crystal & space group & case & method & remark & result \\
\hline
uncovered (0001) face of ruthenium & - & band of the W-C stretch of C bonded to O and W (2 modes per cell) at the reacting site before the step W(CO)5* → W(CO)4* + CO* (earlier: W(CO)6 dissociates at its bond to CO), 1.0 nm² per periodic cell & rev-vdW-DF2 & not checked against measurements & absolute IR intensity A per cell (E-field perpendicular to the surface) 4.9 km/mol \\
SiO2/relaxed Si0.25Ge0.75(001) & - & Ge atom (bonded to 2 Si at 2.42 to 2.48 Å and 1 Ge at 2.51 Å; 0.0 Å from the defect's centre; 0.9 Å into the Si0.25Ge0.75 from the interface) at a Ge dangling bond (backed by two Si and one Ge) (charge -1; 0.9 Å into the Si0.25Ge0.75 from the interface) in a stack & r2SCAN ΔSCF on HSE06 geometries & atoms' shifts narrowly missed their lab check; one small model of the interface; the alloy is an ordered stand-in & Ge 2p chemical shift relative to the same atom in the absence of the defect -1.27 eV \\
amorphous oxide of In and Zn in the atomic ratio 1:3 & - & Zn atom (bonded to 5 O; to 4 O without the defect; 3.38 Å from the defect) at interstitial H (charge -1; as H on metal; nearest metals Zn at 1.7 Å, In at 1.9 Å, Zn at 2.2 Å, In at 2.5 Å and Zn at 2.9 Å) & r²SCAN & such values missed their lab check; a learned potential made the glass; usually not the lowest form at this charge & ⁶⁷Zn quadrupolar coupling constant C_Q 24.0 MHz; asymmetry parameter η of the electric field gradient tensor 0.69 \\
GaN & - & Zn_Ga–Zn_Ga pair, charge -1, spin 1/2, about Cs symmetry, nucleus: Ga with 4 N at 1.92 to 1.96 Å, 3.69 Å from the atom with the most spin, mean of 2 alike & DD-PBE0 on HSE06 geometries & the isotropic part lacks core polarization & A_iso(⁶⁹Ga) -18.9 MHz; b(⁶⁹Ga) (axial hf term, A∥ = a + 2b) 0.40 MHz \\
surface-hydroxylated m-HfO2(-111) (2.3 OH_t and 2.3 OH_br per nm²) & - & C atom (in C6H14O2Ti; bonded to 3 H and C; 2.4 Å above the adsorbate-free surface's top heavy atom; one of 2 alike) of the adsorbed product of the step O-H* + O-Ti(OiPr)3* → (O)2Ti(OiPr)2* + iPrOH (earlier: Ti(OiPr)4 binds at O-H and loses OiPr as iPrOH), at a coverage of 0.76/nm² & r2SCAN+rVV10 & the product may have lower forms & C–H bond length 1.09 Å; bonded C–C distance 1.52 Å \\
gas-phase dissociation La(SiMe3)Cl2⁻ (rearranged) → La(SiMe3)Cl + Cl⁻ & - & - & ωB97M-V//ωB97X-D3(BJ) & not checked against measurements & energy of dissociation at 0 K 3.19 eV \\
InP & F-43m, no. 216 & ordered alloy with S substituting for 1 of 8 P atoms, charge-neutral In8P7S cell with F-43m symmetry & r²SCAN & good to about 1 Å³ & volume change per S atom relative to the pure host 7.5 Å3 \\
surface reaction Si2H6* → SiH3SiH2* + H* over Rh(111) at a Me-amd coverage of 2.5 per nm² & - & 1.57 nm² cell, Me-amd: N,N'-dimethylacetamidinate & harmonic transition-state theory on rev-vdW-DF2 & this method missed its lab check on clean surfaces' barriers; an adsorbate has partly split; the saddle has no imaginary mode on a rigid slab; the saddle is mainly another motion than the bond's breaking; further bonds break past the saddle & log10 kb (s⁻¹ per site, unit coverages) at 300 °C -26.1 \\
Si(100)-(2×1) with the dangling bond of every dimer atom saturated by one F & - & surface F atom (bonded to Si, and to Al of the adsorbate; level with the adsorbate-free surface's top heavy atom) beside intact adsorbed AlEt3, at a coverage of 0.85/nm² & r2SCAN on r2SCAN+rVV10 geometries & at best metastable, as a reacted form is lower & ground-state partial charge on F from Bader analysis -0.91 e; Bader charge on core-ionised F, counting the hole's positive charge -0.12 e \\
bare GaAs(110) surface & - & reaction MeOH → OMe* + H* (dissociative adsorption), in-plane supercell area 1.35 nm² & rev-vdW-DF2//r2SCAN+rVV10 & r2SCAN+rVV10 missed its lab check on barriers & activation barrier from the adsorbed state 1.39 eV; transition state energy with respect to the isolated reactants 0.56 eV; barrier for the reverse reaction 0.52 eV \\
(111)-oriented germanium in which every top surface atom carries one H atom & - & etch step (*Ge)3GeH + I(g) → (*Ge)3Ge• + HI(g) (I• taking H), A_cell = 1.25 nm² & HSE06-D3(BJ)//r2SCAN+rVV10 with a ωB97M-V cluster correction & r2SCAN+rVV10 missed its lab check on barriers; a barrierless path may exist; a lower path may exist; its electronic state is in doubt; no saddle was found; semilocal DFT tends to lower or remove radicals' barriers & energy barrier from the adsorbed reactants to the transition state 0.28 eV \\
the aqueous equilibrium [La(H3SiO4)(H2O)7]²⁺ + H3SiO4⁻ ⇌ [La(H3SiO4)2(H2O)6]⁺ + H2O & - & ligand, in any protonation state: silicate & LC-ωPBE-D3(BJ)/SMD//B3LYP-D4 with no outer waters & the same calculation in ωB97M-V/SMD missed its lab check; the method's mean absolute error on like measurements is 10.4 log units & log K for binding at 25 °C 8.5 \\
β-Si3N4(0001) with 6.0 NH2 and 6.0 NH per nm² & - & band of the Si-N stretch of NH2 bonded to Hf and Si (one mode per cell) at the reacting site before the step N-Hf(NH2)(NEtMe)2* + NH3 → N-Hf(NH2)2(NEtMe)* + HNEtMe (earlier: Hf(NEtMe)4 binds at N-H and loses NEtMe as HNEtMe, then NH3 replaces the grafted group's NEtMe with NH2, releasing HNEtMe), 1.5 nm² cell & GGA-PBEsol & not checked against measurements & absolute IR intensity A per cell (E-field perpendicular to the surface) 48 km/mol \\
the reaction Co(CH2CHCH2)(CO)3(g) + 6 H2O(g) → Co(s) + 3 CO2(g) + 3 CO(g) + 17/2 H2(g) & - & - & r2SCAN+rVV10//rev-vdW-DF2 & this method missed its lab check, putting depositions too far uphill & ZPE-uncorrected reaction energy (electronic energies only) 5.76 eV; ΔrG at 200 °C, pi = 1 bar for every gas -0.04 eV; ΔrG at 300 °C, pi = 1 bar for every gas -0.91 eV; ΔrG at 400 °C, pi = 1 bar for every gas -1.79 eV \\
Zn at the Σ9 (114)[1-10] symmetric tilt boundary in body-centred cubic W & - & occupying W lattice sites, 4.69 solutes per nm² & r²SCAN & - & minimum Zn-W internuclear distance 2.57 Å; zinc solute charge by Bader partitioning -0.35 e; Δδn (normal expansion, relative to clean GB) -0.30 Å \\
first-order saddle point on the gas-phase ligand-exchange pathway from Ru(CH3)2Cl2 + Al(CH3)3 to Ru(CH3)3Cl + Al(CH3)2Cl & - & step 2 of 2 on the triplet surface & ωB97X-D3(BJ) & - & Al-Cl bond distance (bond that forms during the reaction) 2.19 Å; Mayer bond index of the Al-Cl bond that the reaction creates 0.80 \\